SrC2O4·H2O (P-1) | DFT (r2SCAN) | elastic constant C24 -0.5 GPa | elastic constant C25 5.7 GPa | elastic constant C26 3.5 GPa | elastic constant C34 -1.7 GPa | elastic constant C35 15.6 GPa | elastic constant C36 13.6 GPa
monoclinic Mg3Au8 (No. 12) | DFT (r2SCAN) | elastic constant C11 167 GPa | elastic constant C12 111 GPa | elastic constant C13 95.9 GPa | elastic constant C22 151 GPa | elastic constant C23 107 GPa | elastic constant C33 164 GPa
monoclinic Cs4SnGeS6 (No. 8) | r²SCAN+rVV10 | elastic constant C44 4.1 GPa | elastic constant C55 10.1 GPa | elastic constant C66 2.5 GPa | elastic constant C15 5.9 GPa | elastic constant C25 -0.1 GPa | elastic constant C35 -0.9 GPa
CoRuRh2 (P4/mmm) | DFT (r2SCAN) | elastic constant C11 496 GPa | elastic constant C12 105 GPa | elastic constant C13 182 GPa | elastic constant C33 381 GPa | elastic constant C44 181 GPa | elastic constant C66 116 GPa
Y2NiRhGa4 (Amm2) | DFT (r2SCAN) | elastic constant C44 30.8 GPa | elastic constant C55 55.1 GPa | elastic constant C66 88.4 GPa
orthorhombic Mg14MnFeO16 (No. 47) | r²SCAN+U | elastic constant C44 142 GPa | elastic constant C55 136 GPa | elastic constant C66 138 GPa
C2H9FeNO7P2 (P-1) | r²SCAN+U+rVV10 | elastic constant C11 107 GPa | elastic constant C12 30.7 GPa | elastic constant C13 25.6 GPa | elastic constant C22 97.5 GPa | elastic constant C23 14.3 GPa | elastic constant C33 53.6 GPa
Ca2Sc3Bi4 (P21/c) | r²SCAN+rVV10 | elastic constant C11 91.6 GPa | elastic constant C12 35.7 GPa | elastic constant C13 35.6 GPa | elastic constant C22 96.9 GPa | elastic constant C23 30.2 GPa | elastic constant C33 106 GPa
hexagonal Mn2Ge (No. 194) | DFT (r2SCAN) | elastic constant C11 167 GPa | elastic constant C12 91.8 GPa | elastic constant C13 20.2 GPa | elastic constant C33 189 GPa | elastic constant C44 34.9 GPa
cubic RhPtCuZn (No. 216) | DFT (r2SCAN) | elastic constant C11 236 GPa | elastic constant C12 191 GPa | elastic constant C44 118 GPa
CaBi(BO3)2 (R-3) | DFT (r2SCAN) | elastic constant C11 208 GPa | elastic constant C12 80.3 GPa | elastic constant C13 72.0 GPa | elastic constant C33 117 GPa | elastic constant C44 48.9 GPa | elastic constant C14 20.6 GPa
tetragonal Nb4GaAl (No. 124) | DFT (r2SCAN) | elastic constant C11 276 GPa | elastic constant C12 122 GPa | elastic constant C13 112 GPa | elastic constant C33 300 GPa | elastic constant C44 132 GPa | elastic constant C66 105 GPa
triclinic C18H12F4 (No. 2) | r²SCAN+rVV10 | elastic constant C45 -2.6 GPa | elastic constant C46 -4.2 GPa | elastic constant C56 4.2 GPa
Y3Ag4Ge4 (Immm) | DFT (r2SCAN) | elastic constant C44 54.6 GPa | elastic constant C55 44.3 GPa | elastic constant C66 69.0 GPa
monoclinic MgHf5N6 (No. 12) | DFT (r2SCAN) | elastic constant C46 28.6 GPa
orthorhombic CaY2Zn4Si4 (No. 71) | DFT (r2SCAN) | elastic constant C44 58.2 GPa | elastic constant C55 56.5 GPa | elastic constant C66 51.9 GPa